At the HSE06 level, Cl on Se's site beside a vacancy of Se across the layer in free-standing monolayer 2H-MoSe2 (remark: may be a broken-symmetry spin state; such sites, shapes and spins missed their lab check) shows a total spin magnetization for charge state 0 of 1 Bohr magnetons.
According to harmonic transition-state theory on rev-vdW-DF2, the reaction ZrCp2Cl2* + Al(C2H5)2* → ZrCp2Cl* + Al(C2H5)2Cl* on Al-terminated D023-ZrAl3(110) (remark: this method missed its lab check on barriers; only an estimate, as no saddle converged; a reactant or product has no intact minimum) has a 300 °C reverse rate constant per site at unit coverages, log10(k/s⁻¹) of 2.6.
According to r2SCAN ΔSCF on r2SCAN+rVV10 geometries, a Si atom (bonded to 2 F, and to O and Hf of the surface) of intact adsorbed SiF2 on surface-hydroxylated m-HfO2(-111) (2.3 OH_t and 2.3 OH_br per nm²) (coverage 0.76 per nm²) (remark: not checked against measurements) has a Si 2p3/2 binding energy shift relative to Si bonded to 2 F in gas-phase SiF2 of -3.08 eV, an initial-state contribution to the Si 2p3/2 core-level shift relative to Si bonded to 2 F in gas-phase SiF2 of -0.65 eV and a core-hole screening part of the Si 2p3/2 CLS relative to Si coordinated to 2 F in an isolated SiF2 molecule of -2.43 eV.
At the dielectric-dependent range-separated hybrid r2SCAN level, substitutional Al on the S site in freestanding 1T-HfS2 monolayer (remark: a shallow level, mostly set by the cell's size; depends on the cell's size; such values missed their lab check) shows an E(+/0) - E_VBM of 2.39 eV, an E_CBM - E(+/0) of 0.67 eV and a (+1/0) transition level referenced to vacuum of -5.11 eV.
At the HSE06 level, a complex of Zr incorporated on the Y sublattice and F incorporated on the O sublattice in cubic yttrium sesquioxide (charge +1, spin 1/2, on the Y site with 6 O at a mean 2.28 Å, about C1 symmetry, nucleus: O with 4 Y at 2.24 to 2.32 Å, 3.9 Å from the atom with the most spin) shows an isotropic ¹⁷O hyperfine constant A_iso of -8.44 MHz, a ¹⁷O dipolar hyperfine coupling T (A∥ = a_iso + 2T) of -1.89 MHz, an oxygen-17 quadrupole coupling constant (QCC) of -0.65 MHz, a η_EFG of 0.59, a ∫(ρ↑ − ρ↓) dV over the atom's Voronoi cell of 0.032 electrons and a s-orbital spin population in the atom's PAW sphere of 0.001 electrons.
According to PBEsol on HSE06 geometries, a complex of a Cu interstitial defect and Ge incorporated on the Si sublattice in alpha-quartz silicon(IV) oxide (space group No. 154) (charge 0, spin 1/2, about C1 symmetry, nucleus: Cu with 2 O at 1.93 to 1.98 Å and 1 Ge at 2.33 Å, part of the defect and with the most spin) (remark: this charge is never the stable one) has a ∫(ρ↑ − ρ↓) dV over the atom's Voronoi cell of 0.307 electrons.
According to HSE06, a complex of N incorporated on the C sublattice and Cl incorporated on the C sublattice in 4H-carborundum (space group No. 186) (4H polytype, charge -1, spin 1/2, on the hexagonal site of C and the hexagonal site of C, about C1 symmetry, nucleus: Si with 3 C at 1.83 to 1.84 Å and 1 Cl at 2.43 Å, with the most spin) (remark: the isotropic part lacks core polarization) has a ²⁹Si isotropic hyperfine coupling constant of -97.3 MHz and an A_dip(²⁹Si) (A∥ = A_iso + 2A_dip) of -40.6 MHz.
According to PBE0-D3(BJ)//ωB97X-D3(BJ), the product complex of the gas-phase abstraction Sc(N(CH3)2)3 + O → Sc(CH3NCH2)(N(CH3)2)2 + OH (triplet) (remark: not checked against measurements) has a 298 K enthalpy referenced to the isolated reactants of -390.1 kJ/mol.
At the PBE0-D3(BJ)/SMD//B3LYP-D4 level, Si-Si bond oxidation in an aqueous medium with HO2⁻ as the oxidant (silicon represented by a SiH(SiH3)2-SiH3 cluster) (no further explicit waters, etchant at 1 mol/L, an alternative to the lowest path found, multistep oxidation) (remark: this method missed its lab check; rough, as a constrained structure stands in for a saddle; with so few waters the barrier may be far off) shows a maximum Gibbs energy rise from the reactants or any minimum to a later transition state at 25 °C of 32.9 kJ/mol.
According to rev-vdW-DF2, Cl occupying interstitial sites beneath the TiN(100) surface (1.4 Cl atoms/nm², most stable site 2.15 to 4.3 Å deep) has a maximum relaxation distance of any host atom of 0.77 angstrom and a host-lattice strain energy of 6.82 eV.
At the LC-ωPBE-D3(BJ)/SMD//B3LYP-D4 level, water-induced Ta–O bond scission in aqueous TaO(OH)2-OTaO(OH)2 (a molecular model of Ta2O5) (1 further explicit water, in pure water, hydrolysis) (remark: this method missed its lab check; rough, as its top isn't a saddle; the metal has fewer neighbors than in many solids, so may react far more easily than its film; the metal may hold too few waters; ωB97M-V's barriers on metals are below measured ones; forms with a further bridge, which can be much lower, were left out) shows a maximum Gibbs energy rise from the reactants or any minimum to a later transition state at 25 °C of 58.0 kJ/mol and a log10 of the per-bond transition state theory rate in s⁻¹ at 25 °C in pure H2O of 2.6.
At the PBEsol ΔSCF on r2SCAN+rVV10 geometries level, a surface Ta atom (bonded to 5 N, and to I of the adsorbate; 0.6 Å below the adsorbate-free surface's top heavy atom; one of 2 alike) beside reacted HI (split into I (on Ta) and H (on Ta)) on distorted, bare (100) slab of cubic TaN (coverage 0.65 per nm²) (remark: its lab check passed, but had no case like this; the thin slab distorts; the surface is metastable, as it has a lower form; the slab is probably too thin, so it may be 0.4 eV off; other products may be lower) shows a Ta 4f7/2 core-level shift with respect to the substrate line of -0.24 eV.
At the PBEsol level, the band of the antisymmetric deformation of CH3 bonded to N (mixed with the umbrella of CH3 bonded to N; 12 modes per cell) at the reacting site after the step C-H* + Hf(NMe2)4 → C-Hf(NMe2)3* + HNMe2 on H/diamond(111) (one H on each outermost C) (0.9 nm² cell) (remark: not checked against measurements; the product may have lower forms; rough, from few k-points) shows an infrared band strength per cell, summed over the two in-plane axes of 71 km/mol.
According to r2SCAN, In diffusion via vacancies in niobium(III) nitride (space group No. 187) (on N's site, paired with a vacancy of N) (remark: not checked against measurements; activation energies built on it missed their lab check) has a migration barrier within the (001) plane of 3.40 eV, an upper bound on the migration barrier for three-dimensional diffusion of 4.47 eV and an energy of the highest solute–vacancy exchange transition state above the lowest-energy solute–vacancy pair of 1.95 eV.
According to r2SCAN ΔSCF on HSE06 geometries, an O atom (bonded to 3 Hf at 2.01 to 2.11 Å; 2.5 Å from the defect's centre; 4.5 Å into the amorphous HfO2 from the SiO2/HfO2 interface nearest the channel's upper face) at an O vacancy (charge 0; 3.5 Å into the amorphous HfO2 from the SiO2/HfO2 interface nearest the channel's upper face) in a stack of HfO2/SiO2 on Si(001) (remark: atoms' shifts narrowly missed their lab check; one small model of the interface; includes this model's interface dipole) has a ΔE_B(O 1s) relative to the average inside the defect-free amorphous SiO2 on the upper channel surface of -1.54 eV.
According to rev-vdW-DF2, Mo(NH2)I2* rearrangement to Mo(HI)(NH)I* over Mo/N-terminated β-Mo2N(001) has a N-H bond length in the transition state (breaking bond) of 2.12 angstrom, an I-H bond length in the transition state (forming bond) of 1.67 angstrom, a modulus of the imaginary harmonic frequency of the transition structure on a rigid slab of 399 cm^-1, a q_Bader(ads) at the TS of -0.51 e and a ΔE_ZPE‡ for the forward reaction of -0.21 eV.